DFT results

Formula; System; Method; Remark; Result
monoclinic β-Ga2O3 (C2/m) with 4.17% of the Ga atoms replaced by Si (1.6×10²¹ cm⁻³); periodic array of neutral dopants, site beside 4 O, at the undoped r2SCAN lattice, site symmetry m, no spin-orbit coupling; TASK on r²SCAN geometries; not checked against measurements; "ΔE on doping of the lowest split VBM level -0.244 eV; spectral weight in the lowest-energy level arising from valence band edge splitting 7 %; ΔE on doping of the 2nd-lowest split VBM level -0.065 eV; SW of the 2nd-lowest VBM sublevel 33 %; shift on doping of the third-lowest level into which the valence band edge splits -0.007 eV; spectral weight of the third-lowest level into which the valence band edge splits 53 %"
La-doped In2O3 (Ia-3, 6.25% of In sites substituted, 1.9×10²¹ cm⁻³); periodic array of neutral dopants, site beside 6 O, at the undoped r2SCAN lattice, site symmetry 2, no spin-orbit coupling; r2SCAN; "not checked against measurements; another form is close in energy, and other methods may prefer it"; "ΔE on doping of the lowest split VBM level -0.142 eV; spectral weight in the lowest-energy level arising from valence band edge splitting 19 %; ΔE on doping of the 2nd-lowest split VBM level -0.058 eV; SW of the 2nd-lowest VBM sublevel 36 %; shift on doping of the third-lowest level into which the valence band edge splits 0.009 eV; spectral weight of the third-lowest level into which the valence band edge splits 38 %"
bulk InP (F-43m) in which Bi substitutes for 6.25% of the P (N_Bi = 1.2×10²¹ cm⁻³); periodic array of neutral dopants, at the undoped r2SCAN+rVV10 lattice, no spin-orbit coupling; r2SCAN; not checked against measurements; "ΔE on doping of the lowest split VBM level -0.670 eV; spectral weight in the lowest-energy level arising from valence band edge splitting 12 %; ΔE on doping of the 2nd-lowest split VBM level 0.191 eV; SW of the 2nd-lowest VBM sublevel 86 %"
1.85 at.% Al-substituted Si (Fd-3m, impurity density 9.2×10²⁰ cm⁻³); periodic array of neutral dopants, at the undoped r2SCAN lattice, no spin-orbit coupling; LAK on r²SCAN geometries; not checked against measurements; "ΔE on doping of the lowest split VBM level -0.566 eV; spectral weight in the lowest-energy level arising from valence band edge splitting 12 %; ΔE on doping of the 2nd-lowest split VBM level 0.178 eV; SW of the 2nd-lowest VBM sublevel 87 %"
V-substituted 2H-MoS2 (P63/mmc, 12.5% of the Mo sublattice, 2.3×10²¹ dopants/cm³); bulk layered crystal, periodic array of neutral dopants, at the undoped r2SCAN+rVV10 lattice, no spin-orbit coupling; r²SCAN on r²SCAN+rVV10 geometries; not checked against measurements; "ΔE on doping of the lowest split VBM level -0.776 eV; spectral weight in the lowest-energy level arising from valence band edge splitting 8 %; ΔE on doping of the 2nd-lowest split VBM level 0.250 eV; SW of the 2nd-lowest VBM sublevel 91 %"
F-43m SiGe host with indium incorporated at 3.7% of the silicon lattice positions (8.7×10²⁰ cm⁻³); ordered alloy, periodic array of neutral dopants, at the undoped r2SCAN lattice, no spin-orbit coupling; HSE06 on r²SCAN geometries; not checked against measurements; "ΔE on doping of the lowest split VBM level -0.559 eV; spectral weight in the lowest-energy level arising from valence band edge splitting 20 %; ΔE on doping of the 2nd-lowest split VBM level 0.293 eV; SW of the 2nd-lowest VBM sublevel 78 %"
ZnO (space group P63mc) doped with 2.6×10²¹ cm⁻³ Ti (6.25% of the Zn sublattice); periodic array of neutral dopants, at the undoped r2SCAN lattice, no spin-orbit coupling; TASK on r²SCAN geometries; "not checked against measurements; dopant states pin the Fermi level, so the carrier count is an estimate"; "doping-induced valence-band-edge shift ΔEv for the lowest split component (majority spin) -0.622 eV; weight of the valence band maximum (VBM) state in its lowest split level, majority spin 8 %; energy of the second-lowest majority-spin VBM-derived level relative to the undoped VBM -0.025 eV; majority-spin spectral weight carried by the second-lowest level arising from the splitting of the valence band maximum (VBM) 75 %"
In-doped Si3Ge (P-4m2, 2.08% of Si sites substituted, 7.5×10²⁰ cm⁻³); ordered alloy, periodic array of neutral dopants, site beside 2 Si and 2 Ge, at the undoped r2SCAN lattice, site symmetry mm2, no spin-orbit coupling; LAK on r²SCAN geometries; "not checked against measurements; another form is close in energy, and other methods may prefer it"; "ΔE on doping of the lowest split VBM level 0.145 eV; spectral weight in the lowest-energy level arising from valence band edge splitting 45 %; ΔE on doping of the 2nd-lowest split VBM level 0.204 eV; SW of the 2nd-lowest VBM sublevel 42 %"
In-site-doped In2O3 (Ia-3) with [Al]/([Al] + [In]) = 3.12% (9.5×10²⁰ cm⁻³); periodic array of neutral dopants, site beside 6 O, at the undoped r2SCAN lattice, site symmetry -3, no spin-orbit coupling; TASK on r²SCAN geometries; "not checked against measurements; another form is close in energy, and other methods may prefer it"; "ΔE on doping of the lowest split VBM level -0.243 eV; spectral weight in the lowest-energy level arising from valence band edge splitting 7 %; ΔE on doping of the 2nd-lowest split VBM level 0.035 eV; SW of the 2nd-lowest VBM sublevel 88 %"
Si-doped ZnO (P63mc, 1.39% of Zn sites substituted, 5.9×10²⁰ cm⁻³); periodic array of neutral dopants, at the undoped r2SCAN lattice, no spin-orbit coupling; LAK on r²SCAN geometries; not checked against measurements; "ΔE on doping of the lowest split VBM level -0.308 eV; spectral weight in the lowest-energy level arising from valence band edge splitting 18 %; ΔE on doping of the 2nd-lowest split VBM level 0.057 eV; SW of the 2nd-lowest VBM sublevel 73 %"
F-43m InP host with carbon incorporated at 3.12% of the indium lattice positions (6.1×10²⁰ cm⁻³); periodic array of neutral dopants, at the undoped r2SCAN+rVV10 lattice, site symmetry 3m, no spin-orbit coupling; LAK on r²SCAN geometries; "not checked against measurements; another form is close in energy, and other methods may prefer it"; "doping-induced valence-band-edge shift ΔEv for the lowest split component (majority spin) -0.026 eV; weight of the valence band maximum (VBM) state in its lowest split level, majority spin 70 %; energy of the second-lowest majority-spin VBM-derived level relative to the undoped VBM 0.431 eV; majority-spin spectral weight carried by the second-lowest level arising from the splitting of the valence band maximum (VBM) 17 %"
F-43m GaAs host with cadmium incorporated at 3.7% of the gallium lattice positions (8.1×10²⁰ cm⁻³); periodic array of neutral dopants, at the undoped r2SCAN lattice, no spin-orbit coupling; LAK on r²SCAN geometries; not checked against measurements; "ΔE on doping of the lowest split VBM level -0.498 eV; spectral weight in the lowest-energy level arising from valence band edge splitting 12 %; ΔE on doping of the 2nd-lowest split VBM level 0.164 eV; SW of the 2nd-lowest VBM sublevel 86 %"